DFT results

r²SCAN+rVV10//rev-vdW-DF2 run on reaction Ir(hfac)(CO)2* → Ir(CO)2* + hfac* on Ir(211) precovered with 2.2 B per nm², 1.82 nm² cell, hfac: hexafluoroacetylacetonate (remark: the same calculation in rev-vdW-DF2 missed its lab check on clean surfaces' barriers; DFT didn't follow the whole path) finished: activation barrier from the adsorbed reactant = 0.81 eV, energy of the transition state relative to the gas-phase reactant = -3.08 eV